First-principles data

Formula & System & Functional & Remark & Result \\
\hline
amorphous SiO2 surface with 4.1 OH groups per square nanometer & reaction O-H* + O-Y(MeCp)2* → (O)2Y(MeCp)* + MeCpH (later ligand exchange; following O-H* + Y(MeCp)3 → O-Y(MeCp)2* + MeCpH; the grafted Y is bonded to one O and one OH of the surface), 1.45 nm² surface cell & rev-vdW-DF2//r2SCAN+rVV10 & r2SCAN+rVV10 missed its lab check on barriers; one patch of a glass that a learned potential made; the path ends above the lowest product, and the step's own rise may be far lower & overall barrier (largest rise from any state to a later one, desorption included) 1.81 eV \\
α-Al2O3(0001) hydroxylated to 15.3 bridging OH/nm² & reaction O-H* + In(acac)3 → O-In(acac)2* + Hacac (first ligand exchange), 1.37 nm² surface cell & rev-vdW-DF2//r2SCAN+rVV10 & r2SCAN+rVV10 missed its lab check on barriers; a higher saddle may lie on the way & overall barrier (largest rise from any state to a later one, desorption included) 1.31 eV \\
N diffusion toward the bulk at the Al-terminated Al3Ti(110) surface & N coverage 5.7 nm⁻² (4 per cell), least strongly bound atom, lowest-energy adsorption site → lowest-energy subsurface site (depth ≤ 2.15 Å), others stay on the surface & RPBE on rescaled rev-vdW-DF2 geometries & not checked against measurements & overall barrier (without zero-point energy) 0.40 eV \\
fluorinated wurtzite ZnO(10-10) with 11.9 F/nm² & ligand transfer F* + TaCl5 → Cl* + TaFCl4, which hands Cl to a top Zn atom (originally bonded to 4 F and 1 O), surface unit cell of 1.34 nm² & RPBE//r2SCAN+rVV10 & r2SCAN+rVV10 missed its lab check on barriers; a higher saddle may lie on the way; a lower path may exist; a more strongly bound state lies off this path; the surface is metastable, as it has a lower form & overall barrier (largest rise from any state to a later one, desorption included) 0.04 eV \\
GaF3(01-12), fivefold site & ligand transfer F* + Al(C2H5)3 → C2H5* + AlF(C2H5)2, which hands C2H5 to a top Ga atom (originally bonded to 5 F), surface unit cell of 2.01 nm² & RPBE//r2SCAN+rVV10 & r2SCAN+rVV10 missed its lab check on barriers; a lower path may exist; a more strongly bound state lies off this path & overall barrier (largest rise from any state to a later one, desorption included) 0.99 eV \\